Formula	Case	Theory	Remark	Areal density of contacts from the film's Ti to the electrode's O [per nm²]	Shortest length of contacts from the film's Ti to the electrode's O [Å]	Mean length of contacts from the film's Ti to the electrode's O [Å]	Areal density of contacts from the film's O to the electrode's Sr [per nm²]	Shortest length of contacts from the film's O to the electrode's Sr [Å]	Mean length of contacts from the film's O to the electrode's Sr [Å]
(001)-oriented SrRuO$_{3}$/P4mm-PbTiO$_{3}$/SrRuO$_{3}$ heterostructure with SrO-terminated electrodes under short-circuit boundary conditions	17 cation planes thick, ending in TiO2, cubic perovskite SrRuO3 strained to fit the film, abrupt single-domain model, with Zr in place of all the outermost cations at its top interface, polarized toward the top interface, at the interface that the polarization points away from	r²SCAN+rVV10	not checked against measurements	6.6	2.20	2.20	26.6	2.58	2.58